According to transition-state theory on optB88-vdW//r2SCAN+rVV10 (no better than guessing on published processes), the initial uptake of Hf(NO3)4 after the inhibitor (dimethylamino)trimethylsilane (100 Pa; a full layer wherever it stays) on Cu(111) (clean) vs. a-SiO<sub>2</sub> (4.1 OH nm⁻²) (precursor supplied at 10 Pa) (remark: r2SCAN+rVV10 missed its lab check on sticking probabilities; first steps on ideal surfaces, not a film's selectivity; one patch of a glass that a learned potential made; the slab has a lower form; this approach missed its lab check on selectivity; uptake on Cu(111) may be too high; uptake on SiO2 may be too high) has a log10 of the Cu(111)/SiO<sub>2</sub> uptake rate ratio at 150 °C of 19.8 and a log10 of the Cu(111)/SiO<sub>2</sub> uptake rate ratio at 250 °C of 17.2.